α-cristobalite SiO2(101) slab with single (Q3) silanols at a coverage of 4.9 nm⁻², C atom (in C2H8NOSi; bonded to 3 H and N; one of 2 alike) of the adsorbed product of the step O-SiH(NMe2)2* + H2O → O-SiH(NMe2)(OH)* + HNMe2 (earlier: SiH(NMe2)3 binds at O-H and loses NMe2 as HNMe2), coverage 0.61 per nm²
functional: r2SCAN ΔSCF on r2SCAN+rVV10 geometries
remark: not checked against measurements; the product may have lower forms
core-level C 1s binding-energy shift (relative to C bonded to 3 H and N in gaseous SiH(NMe2)3): 0.18 eV
initial-state part of the C 1s shift (relative to C bonded to 3 H and N in gaseous SiH(NMe2)3): 0.65 eV
final-state (screening) part of the C 1s shift (relative to C bonded to 3 H and N in gaseous SiH(NMe2)3): -0.47 eV

wurtzite AlN with 16.7% Mg and 16.7% Ti on the cation sublattice, (0001) film at +3% biaxial strain, one quasi-random Al32Mg8Ti8N48 cell
functional: PBEsol
remark: not checked against measurements
longitudinal sound speed along c at open circuit: 8.08 km/s

bare ruthenium(0001), reaction Hf(NMe2)4 → Hf(NMe2)3* + NMe2* (Hf(NMe2)4 = tetrakis(dimethylamido)hafnium) at a full inhibitor layer of butanethiol (bound by BuSH → C4H9S* + ½ H2; 5.7 per nm²), 1.57 nm² cell
functional: rev-vdW-DF2//r2SCAN+rVV10
remark: not checked against measurements; a surface atom is drawn up, over an unknown barrier; from a constrained structure, not a true saddle
transition-state energy (relative to the separated reactants): 6.92 eV
activation barrier (from the adsorbed state): 7.41 eV
shift of the transition-state energy by the inhibitor (inhibited less uninhibited surface, each at its best site): 9.48 eV

AlN, Tc_Al, charge 0, atom: N with 3 Al at 1.87 to 1.88 Å and 1 Tc at 1.99 Å, 2.0 Å from the defect
functional: PBEsol ΔSCF on r2SCAN geometries
remark: such values missed their lab check
core-level N 1s binding-energy shift (relative to the perfect crystal): 0.03 eV

4H-SiC (P63mc), interstitial Si, 4H polytype, charge +2, C3v symmetry, atom: the defect's Si, with 3 C and 6 Si as neighbours
functional: HSE06 at r2SCAN's lattice
single-atom (Einstein) wavenumber (stiffest axis, with all other atoms held): 536 cm-1

single Co atom on free-standing graphene with a six-atom vacancy (one ring removed) whose 6 edge atoms are each terminated by one F
functional: HSE06+rVV10 on r2SCAN+rVV10 geometries
remark: the same calculation in r2SCAN+rVV10 missed its lab check; a lower state that displaces an atom of the sheet isn't counted
binding energy (at its deepest site, against the free atom, positive if bound): 0.38 eV
energy relative to an adatom on the pristine sheet (at its deepest site): -0.11 eV

underdense amorphous InGaZnO4 of density 5.24 g/cm³, O atom (bonded to 3 In; 3.27 Å from the defect) at an O vacancy holding one H (charge -1; as H on metal; the missing O was bonded to 1 In, 1 Ga and 1 Zn; nearest metals Zn at 1.5 Å, Ga at 1.9 Å, In at 2.2 Å, Zn at 2.7 Å and In at 3.1 Å)
functional: HSE06 on r2SCAN geometries
remark: such values missed their lab check; a learned potential made the glass; metals trap two of the electrons, and in HSE06 such forms are almost never as stable as charge +1
quadrupole coupling C_Q of ¹⁷O: 4.89 MHz

amorphous InGaZnO_x (In/Ga/Zn molar ratio 5/1/6), O atom (neighbours Zn at 1.87 Å (which has 4 O), Zn at 1.96 Å (4 O), In at 2.10 Å (5 O); H at 2.27 Å; 2.27 Å from the defect) at interstitial H (charge 0; as H on metal; nearest metals Zn at 1.8 Å, Zn at 1.8 Å, In at 2.1 Å, Zn at 2.9 Å and In at 3.5 Å)
functional: HSE06 on r2SCAN geometries
remark: a learned potential made the glass; the structure isn't a minimum in HSE06; this form is never the stable one in HSE06
isotropic ¹⁷O hyperfine coupling: -25.2 MHz
principal ¹⁷O hyperfine value (smallest in size): -0.6 MHz
principal ¹⁷O hyperfine value (middle in size): -0.9 MHz
principal ¹⁷O hyperfine value (largest in size): -74.1 MHz

gaseous MoCl3I, name: trichloroiodomolybdenum
functional: ωB97X-D3(BJ)
zero-point energy: 0.126 eV
lowest harmonic wavenumber: 74 cm-1
highest harmonic wavenumber: 454 cm-1

α-BeO, B_Be, charge +1, no free-carrier scattering, 1e20 defects/cm³, averaged over directions
functional: r2SCAN + T-matrix and Boltzmann transport
remark: this method missed its lab check on dopants that give free carriers; the defect's scattering is probably a little low
lattice thermal conductivity at 300 K (with only the defect's force-constant change): 254 W/(m K)

Ge, Li_i, charge +1
functional: PBEsol
remark: the host's gap nearly or wholly closes in this functional
on-site force constant of Li (in any direction): 2.7 eV/Å²

amorphous Al2O3 with 7.2 OH groups/nm², surface O atom (bonded to H and 2 Al; donating an H bond to Cl; 2.4 Å below the adsorbate-free surface's top heavy atom) beside reacted SiMe3Cl (split into C3H9Si (on O) and Cl (with no bond to the surface)), coverage 0.90 per nm²
functional: r2SCAN on r2SCAN+rVV10 geometries
remark: one small patch, and a learned potential made the glass; the surface is metastable, as it has a lower form; other products may be lower
Bader charge of O (ground state): -1.53 e
Bader charge of O (with the core hole, counting its charge): -0.92 e

amorphous InGaZnO_x (In/Ga/Zn molar ratio 2/1/2), In atom (neighbours O at 2.04, 2.06, 2.16 and 2.27 Å; H at 1.80 Å; nearest metal Zn at 2.78 Å; 1.8 Å from the defect) at interstitial H (charge -1; as H on metal; nearest metals In at 1.8 Å, Zn at 1.8 Å, In at 3.0 Å, Zn at 3.1 Å and Zn at 3.2 Å)
functional: r2SCAN
remark: such values missed their lab check, which had only other elements; a learned potential made the glass; usually not the lowest form at this charge
quadrupole coupling C_Q of ¹¹⁵In: -183 MHz
field-gradient asymmetry η: 0.60

ClF3 on fluorinated m-ZrO2(-111), surface F density 18.0 × 10¹⁴ cm⁻², coverage 0.75 per nm², intact
functional: r2SCAN+rVV10
remark: partly dissociated, with a bond stretched by over 18%; the surface is metastable, as it has a lower form; a bond of the surface opens
shortest bond from adsorbate F to surface Zr: 2.13 Å
largest change in Cl-F bond length on adsorption: 0.317 Å

amorphous InGaZnO_x (In/Ga/Zn molar ratio 2/1/1), Zn atom (bonded to 4 O; 3.98 Å from the defect) at an O vacancy holding one H (charge +1; as H on metal; the missing O was bonded to 4 In; nearest metals In at 2.0 Å, In at 2.3 Å, In at 2.5 Å, In at 2.7 Å and In at 3.6 Å)
functional: HSE06 on r2SCAN geometries
remark: such values missed their lab check; a learned potential made the glass
quadrupole coupling C_Q of ⁶⁷Zn: 18.6 MHz

Pca2_1 HfO2 (001) slab in vacuum (6 cation layers), polar axis c, 1×2 cell, with 1 × (OH⁻ added on the positive face and H⁺ added on the negative face) per 52 Å² cell
functional: HSE06 on r2SCAN+rVV10 geometries
remark: not checked against measurements
energy of the crystal that it was cut from relative to the bulk monoclinic (P21/c) phase: 72.4 meV per cation